DFT results

| Crystal | Case | Functional | Remark | Arrhenius activation energy of the reaction from the adsorbed state at 250 °C [eV] | log k (base 10, k in s⁻¹) for the surface reaction from the adsorbed state at 250 °C | log10 of the reverse rate constant in s⁻¹ at 250 °C | Arrhenius activation energy for product desorption into the gas phase at 250 °C [eV] | log10 of the desorption rate constant of the gaseous product in s⁻¹ at 250 °C | log10 of the forward rate per site in s⁻¹ at 250 °C, ignoring the reverse reaction |
|---|---|---|---|---|---|---|---|---|---|
| a-SiO2 (4.1 OH/nm²) | reaction O-H* + Ru(EtCp)2 → O-Ru(EtCp)* + EtCpH (Ru(EtCp)2 = bis(ethylcyclopentadienyl)ruthenium) at a full inhibitor layer of tris(dimethylamino)(methyl)silane (bound by SiMe(NMe2)3 + H* → SiC5H15N2* + C2H7N; 1.4 per nm²), 1.45 nm² cell, gas at 10 Pa | transition-state theory on rev-vdW-DF2//r2SCAN+rVV10 | not checked against measurements; one patch of a glass that a learned potential made; the slab has a lower form; with estimated vibrations | 2.51 | -13.1 | 4.1 | 1.37 | 4.5 | -20.5 |